| compound | case | method | remark | in-plane IR intensity per cell (x + y) [km/mol] |
|---|---|---|---|---|
| a-SiO₂ (4.1 OH/nm²) | band of the Si-O stretch of O bonded to Hf and Si (mixed with the Si-O stretch of OH bonded to Si; one mode per cell) at the reacting site before the step O-H* + O-Hf(C5H5)(NMe2)2* → (O)2Hf(C5H5)(NMe2)* + HNMe2 (earlier: HfCp(NMe2)3 binds at O-H and loses NMe2 as HNMe2), computational cell 1.5 nm² in area | DFT-PBEsol | not checked against measurements; one small patch, and a learned potential made the glass; rough, from few k-points | 280 |